{"compound": "free-standing α-PbO2-type (Pbcn) SnO2(001) slab with 3 cation layers", "system": "4.7 x 5.7 x 5.2 Å reference cell for hkl, uncovered surfaces", "method": "PBEsol on r²SCAN+rVV10 geometries", "remark": "not checked against measurements", "surface energy (mean of both faces) [J/m2]": 1.55, "energy relative to the bulk rutile (P42/mnm) phase [meV per cation]": 918.4, "energy of the crystal that it was cut from relative to the bulk rutile (P42/mnm) phase [meV per cation]": 42.4, "magnitude of the difference between its faces' vacuum levels [eV]": 0.00}
{"compound": "substrate-free ZrO2 film 6 cation layers thick, cut parallel to the (001) plane of the antipolar Pbca crystal", "system": "orientation given for a 10.1 × 5.3 × 5.1 Å bulk cell, top and bottom each with 2 × (O exchanged for 2 F) per 53 Å²", "method": "PBEsol on r²SCAN+rVV10 geometries", "remark": "not checked against measurements", "surface energy (mean of both faces, relative to the crystal and free HF and H2O at 0 K) [J/m2]": -0.02, "energy relative to the bulk monoclinic (P21/c) phase and free HF and H2O at 0 K [meV per cation]": 35.4, "energy of the crystal that it was cut from relative to the bulk monoclinic (P21/c) phase [meV per cation]": 41.0, "magnitude of the difference between its faces' vacuum levels [eV]": 0.00}
{"compound": "freestanding Al2O3 thin film with (-201) surfaces and 6 cation layers derived from the bulk θ structure (C2/m)", "system": "Miller indices referred to a 11.8 × 2.9 × 5.6 Å cell, 2×1 surface cell, 4 H2O adsorbed per 41 Å² cell on each surface", "method": "one-shot HSE06 on r²SCAN+rVV10 orbitals and geometries", "remark": "the same calculation in r2SCAN+rVV10 missed its lab check", "surface energy (mean of both faces, relative to the crystal and free H2O at 0 K) [J/m2]": -0.73, "energy change from the bare film (per H2O taken up, negative if favorable) [eV]": -1.273}
{"compound": "a free-standing (100) film of 6 cation layers cut from cubic (fluorite, Fm-3m) CeO2", "system": "at -2% biaxial strain, bare", "method": "r²SCAN on r²SCAN+rVV10 geometries", "remark": "not checked against measurements", "surface energy (mean of both faces, relative to the equally strained crystal) [J/m2]": 1.67, "energy relative to the bulk cubic (fluorite, Fm-3m) phase without strain [meV per cation]": 542.6, "energy of the equally strained crystal that it was cut from relative to the bulk cubic (fluorite, Fm-3m) phase without strain [meV per cation]": 51.9, "magnitude of the difference between its faces' vacuum levels [eV]": 0.00}
{"compound": "unsupported 13-cation-layer slab model of the (10-10) surface of α-Ga2O3 (corundum, R-3c)", "system": "5.0 x 5.0 x 13.4 Å reference cell for hkl, uncovered surfaces", "method": "r²SCAN+rVV10", "remark": "not checked against measurements", "surface energy (mean of both faces) [J/m2]": 2.03, "energy relative to the bulk β (C2/m) phase [meV per cation]": 325.9, "energy of the crystal that it was cut from relative to the bulk β (C2/m) phase [meV per cation]": -1.3, "magnitude of the difference between its faces' vacuum levels [eV]": 0.00}
{"compound": "substrate-free Hf0.5Zr0.5O2 film 8 cation layers thick, cut parallel to the (201) plane of the antipolar Pbca crystal", "system": "indexed with a = 10.0 Å, b = 5.2 Å, c = 5.1 Å, alternating Hf/Zr layers, coverage of 6 H2O per 75 Å² surface cell on each side", "method": "r²SCAN on r²SCAN+rVV10 geometries", "remark": "the same calculation in r2SCAN+rVV10 missed its lab check", "surface energy (mean of both faces, relative to the crystal and free H2O at 0 K) [J/m2]": -0.13, "energy change from the bare film (per H2O taken up, negative if favorable) [eV]": -1.368}
{"compound": "cubic cobalt", "space_group": "Fm-3m, #225", "system": "(132) face, non-reconstructed, misoriented from the (111) plane", "method": "RPBE on rescaled PBEsol geometries", "remark": "not checked against measurements", "surface energy [J/m2]": 2.22, "observed": "Co (Fm-3m): mean surface energy 2.282 J/m² (high temperature, near melting point)"}
{"compound": "unsupported (011) nanosheet comprising 8 cationic layers of orthorhombic Pbcn-HfO2", "system": "Miller indices referred to a 4.9 × 5.7 × 5.2 Å cell, 2 H2O adsorbed per 38 Å² surface cell on each side", "method": "r²SCAN+rVV10", "remark": "this method missed its lab check", "surface energy (mean of both faces, relative to the crystal and free H2O at 0 K) [J/m2]": 0.49, "energy change from the bare film (per H2O taken up, negative if favorable) [eV]": -1.872}
{"compound": "freestanding AlN thin film with (100) surfaces and 8 cation layers derived from the Fm-3m rocksalt structure", "system": "2 by 2 cell, each surface having taken up 2 HF for every 32 Å²", "method": "r²SCAN on r²SCAN+rVV10 geometries", "remark": "not checked against measurements; it may have no barrier to the lower form; only metastable", "surface energy (mean of both faces, relative to the crystal and free HF at 0 K) [J/m2]": 0.05, "energy relative to the bulk wurtzite (P63mc) phase and free HF at 0 K [meV per cation]": 337.0, "energy change from the bare film (per HF taken up, negative if favorable) [eV]": -1.513}
{"compound": "a free-standing (100) film of 8 cation layers cut from anatase (I41/amd) TiO2", "system": "2×1 cell, with 2 × (3 O replaced by 2 N) on each face per 72 Å² cell", "method": "LDA on r²SCAN+rVV10 geometries", "remark": "not checked against measurements", "surface energy (mean of both faces, relative to the crystal and free NH3 and H2O at 0 K) [J/m2]": 3.07, "energy change from the bare film (per 3 O replaced by 2 N, taking up NH3 and giving off H2O, negative if favorable) [eV]": 4.861, "magnitude of the difference between its faces' vacuum levels [eV]": 0.00}
{"compound": "cubic titanium nitride", "space_group": "Fm-3m, #225", "system": "(243) face, stepped surface vicinal to Ti-ended (111), unreconstructed, first excited edge termination in PBEsol at mid-range μ, 2-fold coordinated Ti as least-coordinated atom, stoichiometric edge", "method": "LDA on rescaled PBEsol geometries", "remark": "not checked against measurements", "surface energy (chemical potentials midway between the pure elements' limits) [J/m2]": 4.36}
{"compound": "freestanding rutile-type GeO2 (P42/mnm) nanosheet with (101) faces and a thickness of 6 cation layers", "system": "2×1 supercell, 2 × (O adsorbed as peroxide) per 46 Å² cell on each surface", "method": "r²SCAN on r²SCAN+rVV10 geometries", "remark": "not checked against measurements", "surface energy (mean of both faces, relative to the crystal and free O2 at 0 K) [J/m2]": 2.20, "energy relative to the bulk rutile (P42/mnm) phase and free O2 at 0 K [meV per cation]": 530.4, "energy change from the bare film (per O added as a peroxide, taking up O2, negative if favorable) [eV]": 0.593, "magnitude of the difference between its faces' vacuum levels [eV]": 0.00}